Calculated properties

Calculations on K₂TaI₂Br₄ (P1̄, No. 2) with r2SCAN+rVV10 yield a magnitude of e²qQ/h at the Ta site of 1476 MHz, a frequency of the uppermost Ta NQR line of 304 MHz, a zz component of the I electric-field-gradient tensor in its principal axis system of 27.5 ×10²¹ V/m², a ηQ(I) of 0.29, a magnitude of e²qQ/h at the I site of 457 MHz and a frequency of the uppermost I NQR line of 135 MHz.